Calculated properties

When BiI3-type VBr<sub>3</sub> is calculated with RPBE//rev-vdW-DF2 (remark: not checked against measurements; open d shells are described poorly without a U), the formation energy (from solid V and Br₂ gas) is -0.9 eV atom⁻¹.

When gaseous Ti(SiH2Cl)(CH3)Cl2 is calculated with ωB97X-D3(BJ), the electric dipole magnitude is 3.23 D.

We ran rev-vdW-DF2 on the reaction CH3N(CH)CH* → CH3NCH* + CH* on Ir(111) (remark: not checked against measurements) and found that its ΔE of reaction with adsorbates at infinite separation is -0.58 eV.

We ran HSE06 on N-site Sb in beta-Si<sub>3</sub>N<sub>4</sub> (at the N site with 3 Si neighbors (average distance 1.74 Å), spin moment 0 μB in the 0 charge state and 1 μB in the -1 charge state) (remark: it has rearranged away from the named sites; one charge is never the lowest (negative U); the carrier changes its orbital on the way; such barriers missed their lab check, and real ones can be far lower) and found that its E<sub>b</sub> (Marcus), electron capture, q = 0 is 0.05 eV and its Marcus hole-capture barrier, q = -1 is 2.30 eV.

We ran RPBE//r2SCAN+rVV10 on the etch step (*Si)GeCl3 + Cl(g) → *Si• + GeCl4(g) (Cl• breaking the last Ge-Si back bond, from the Ge side) on Si(111) with one H on each top Si atom (1.15 nm² slab cell) (remark: r2SCAN+rVV10 missed its lab check on barriers; its electronic state is in doubt; semilocal DFT tends to lower or remove radicals' barriers; the saddle covers only a later part of the step) and found that its ΔE‡ relative to the initial state is 0.08 eV and its overall barrier including desorption (largest rise from any state to a later one) is 0.08 eV.

When Zr-substituted Ruddlesden-Popper Sr<sub>2</sub>TiO<sub>4</sub> (1 Zr on Ti sites per 4 f.u.) (stress-free P4/m structure, axes of the undistorted Ruddlesden-Popper cell, a ≤ b) is calculated with r2SCAN+rVV10 (remark: this method missed its lab check), the soft-mode frequency along the a axis is 112 1/cm, the polar soft-mode frequency ω<sub>SM</sub> along b is 112 1/cm, the soft TO mode frequency for E ∥ c is 219 1/cm, the fraction of the a-axis ionic permittivity due to the soft mode is 0.64, the relative weight of the soft mode in the phonon part of the permittivity (E ∥ b) is 0.64 and the proportion of the ionic dielectric response along c arising from the soft phonon is 0.25.

We ran a collision-limit estimate on PBE0-D3(BJ) on the gas-phase reaction W(OiPr)6 → W(OiPr)5 + OiPr (remark: not checked against measurements) and found that its log10 of the upper limit to the high-pressure-limit rate constant (s⁻¹) at 200 °C is -11.9, its log10 of the upper limit to the high-pressure-limit rate constant (s⁻¹) at 300 °C is -6.0 and its log10 of the upper limit to the high-pressure-limit rate constant (s⁻¹) at 400 °C is -1.8.

We ran ωB97M-V//ωB97X-D3(BJ) on the unimolecular decomposition SiFI3⁻ → I⁻ + SiFI2 in vacuum (remark: not checked against measurements) and found that its dissociation energy (T = 0 K) is 1.66 eV.

When an extra In atom in OSG (SiCOH) with a CH3:Si ratio of 1:3 (charge q = +1, E<sub>F</sub> − E<sub>VBM</sub> = E<sub>g</sub>/2, mean of the per-cell minimum-energy sites) is calculated with PBEsol on r2SCAN geometries (remark: not checked against measurements; the glass is a bond-switching model), the insertion energy relative to bulk In is 0.98 eV and the insertion energy relative to an isolated In atom is -1.74 eV.

We ran r2SCAN+rVV10 on cluster of 5 Bi atoms on Mo(110) (lowest-energy flat-lying configuration) and found that its minimum intra-cluster Bi-Bi bond length is 3.24 Å, its shortest distance to a surface Mo atom is 2.74 Å, its Bader net charge on the supported cluster (positive = electron-deficient) is -0.87 e, its sum of the Hirshfeld spin moments of the cluster atoms is 0.0 μ_B and its binding energy of the cluster to the surface, relative to the free cluster in the same frozen geometry (positive if bound) is 16.42 eV.

We ran HISS on Si-site B neighboring a vacancy on the Ge sublattice in zinc-blende SiGe (ordered compound, not a random alloy, M<sub>tot</sub>(q = -1) = 0 μB, M<sub>tot</sub>(q = -2) = 1 μB) (remark: the same atoms are lower as another defect; the spin is unsure; a lower electronic state was found; the pair isn't bound at some charges; such barriers missed their lab check, and real ones can be far lower) and found that its classical electron trapping barrier from configuration-coordinate potential energy curves, defect charge -1 before capture is 0.00 eV and its E<sub>b</sub> (Marcus), electron capture, q = -1 is 0.00 eV.

When a B interstitial in monoclinic HfO<sub>2</sub> (total magnetic moment 1 μB for q = +2 and 0 μB for q = +1, metastable configuration at q = +2) is calculated with HISS (remark: one charge is never the lowest (negative U); this method missed its lab check), the (2+/1+) defect level above the top of the valence band is 3.65 eV and the (2+/1+) defect level below the bottom of the conduction band is 2.93 eV.